First-principles data

At the DFT-r2SCAN level, Al9Ir2Ba in P6/mmm shows a worst-axis resistivity scaling figure of merit ρ0 × λ of 48.1 ×10⁻¹⁶ Ω m².
At the r2SCAN shifted to the HSE06 gap level, Ti8Sr5Ba3O24 in P4/mmm shows a long-wavelength limit of the optical refractive index n∞ of 2.26, an ε_inf of 5.10, a refractive index at 589 nm of 2.35, a Δn(λ → ∞) of 0.001, a Δn(589 nm) of 0.002 and an Abbe value of 17.
According to DFT-r2SCAN, ordered MgSe0.5S0.5 in P-4m2 has a CBM effective mass of 0.28 m₀.
At the r2SCAN+U+rVV10 level, CrK2I4 in I4/mmm shows a net magnetic moment μ of 0.6 μB/atom.
According to r2SCAN+rVV10, Cu2GeF8 in C2/m has a convex hull distance ΔE_hull of 84 meV per atom, an E_coh per atom of 3.92 eV atom⁻¹ and a calculated density of 4.56 g/cm3.
At the DFT-r2SCAN level, AgRuLa3 in Pnma shows a minimum lanthanum–ruthenium bond distance d_min of 2.48 Å and a minimum lanthanum–silver bond distance d_min of 3.22 Å.
According to DFT-r2SCAN, AuIrLa2 in P2_1/m has an average net Bader charge per La atom of 1.44 e, an average net Bader charge per Ir atom of -1.66 e and an average net Bader charge per Au atom of -1.21 e.
At the DFT-r2SCAN level, In4Pt4La3 in Immm shows an interband imaginary permittivity ε″ at 0.5 eV of 83, an interband imaginary permittivity ε″ at 0.75 eV of 46, an interband imaginary permittivity ε″ at 1 eV of 31, an interband imaginary permittivity ε″ at 1.25 eV of 28, an interband imaginary permittivity ε″ at 1.5 eV of 22 and an interband imaginary permittivity ε″ at 2 eV of 14.
At the DFT-r2SCAN level, Sn2Pd4ScY in R-3m shows an average net Bader charge per Y atom of 1.73 e, an average net Bader charge per Sc atom of 1.63 e, an average net Bader charge per Pd atom of -0.90 e and an average net Bader charge per Sn atom of 0.11 e.
At the r2SCAN+U+rVV10 shifted to the HSE06 gap level, Cr(NH3)4ICl2 in C2/m shows a long-wavelength limit of the optical refractive index n∞ of 1.74, an ε_inf of 3.04, a refractive index at 589 nm of 1.78, a Δn(λ → ∞) of 0.092, a Δn(589 nm) of 0.106 and an Abbe value of 29.
According to DFT-r2SCAN, Na2EuSiO4 in I-42m has a volume per atom of 13 Å^3/atom.
According to DFT-r2SCAN, Pt2PdNi2 in C2/m has an elastic modulus c46 of -9.8 GPa.
According to DFT-r2SCAN, AlPdNiZr in P-3m1 has a ΔHf of -0.7 eV atom⁻¹.
At the DFT-r2SCAN level, PtBa5 in Pmma shows a volume per atom of 52 Å^3/atom.
According to r2SCAN+rVV10, K2ThSnTe4 in P2/m has a G-modulus of 17.2 GPa, a Young's modulus (Y) of 43.2 GPa, a Poisson's ratio σ of 0.26, a calculated density of 5.27 g/cm3, an inverse volume compressibility of 29.0 GPa and an AU of 1.3.
At the DFT-r2SCAN level, Bi3Rh3Nb2Mg in Cc shows an electron mass parallel to the b-axis of 0.62 m₀, an electron effective mass at 6° from [101] of 0.64 m₀ and an electron effective mass at 6° from [10−1] of 1.2 m₀.